DFT results

- Hg3HfSe2Cl6 (space group P21/c): r2SCAN+rVV10 net magnetization 0.00 μB/atom
- Heusler Cu2TiIn (space group Fm-3m), (111) facet: r2SCAN γ_surf 1.65 J/m^2
- PtSnS (space group Pca21): r2SCAN net magnetization 0.00 μB/atom
- MgTe2O5 (space group Pbcn), (111) facet: r2SCAN γ_surf 0.45 J/m^2
- ZrSiTe (space group P4/nmm): LDA E_f -0.89 eV per atom
- K2Si2S5 (space group C2/c): r2SCAN, of the electrons alone, at long wavelengths optical birefringence 0.023, refractive index 1.905
- Mg7Ga (space group P-6m2): r2SCAN density 2.34 g/cc, decomposition energy ΔEd (compound minus competing phases) 36 meV per atom, E_coh per atom 1.88 eV per atom, D(EF) 0.35 per eV per atom
- BaMg4Ag (space group Pmma), (102) surface: r2SCAN vacuum work function 2.91 eV